crystal	space group	case	functional	result
intermetallic Zr$_{6}$RhAl$_{2}$	P$\bar{6}$2m	-	r2SCAN	lattice parameter a 8.001 Å; c-axis length 3.359 Å
intermetallic Nb$_{6}$FeRh	Pm$\bar{3}$	neutral vacancy on the iron sublattice, simulation box of 32 atoms	r²SCAN+rVV10	N(E) within ~0.4 eV of E$_{F}$ 0.860 states/eV per atom